First-principles data

r2SCAN run on Cs3AuC4N4 (R3c) finished: density = 3.817 g/cm³, mean distance to the nearest neighbour = 1.755 Å, lattice constant a = 10.43 Å, lattice constant c = 19.40 Å, mean distance from the Cs site to its 8 nearest neighbours = 3.370 Å
LDA run on Al4CO4 (I-4) finished: mean electron mass = 0.36 electron masses
HSE06 run on CsRbBr2F2 (I4mm) finished: computed band gap = 3.81 eV
PBEsol run on Ba2SrCaO4 (P2/m) finished: volume = 17.8 Å³ per atom
HSE06 run on La2ZnIn3 (Cm) finished: computed band gap = 0.00 eV
r2SCAN run on La3LuS4TeSe (P1) finished: volume = 32.8 Å³ per atom
PET-OMAD-S (machine-learned potential) run on TlSe-type InGaSe2 finished: energy of formation = -0.47 eV per atom
r2SCAN+SOC run on Cu3Si (Cmmm) finished: density of states within about 0.2 eV of the Fermi level = 0.253 states/eV per atom, mean Fermi velocity = 9.735 10⁵ m/s
r2SCAN+D3(BJ) run on trigonal Se (P3121), +4.5% equibiaxial strain in (0001), other strain components zero finished: mean distance to the nearest neighbour = 2.377 Å, shortest distance from Se to its first shell of neighbours = 2.377 Å, longest distance from Se to its first shell of neighbours = 2.377 Å
PBEsol run on Nb4CSb2P (P-3m1) finished: density of states within about 0.2 eV of the Fermi level = 0.544 states/eV per atom, shear modulus (Hill average) = 75.31 GPa, Young's modulus (Hill average) = 195.7 GPa, elastic constant C11 = 234.7 GPa, elastic constant C12 = 105.7 GPa, elastic constant C13 = 136.0 GPa
evGW0@r2SCAN run on Ga2Se3 (I41md), +2.4% (001) biaxial strain finished: computed band gap = 3.30 eV [experiment: unstrained Ga2Se3 (β, Cc): band gap 1.98 eV (300 K, electrical)]
HSE06 run on AgVF6 (C2/m), +1% strain applied along the [010] axis finished: computed band gap = 2.12 eV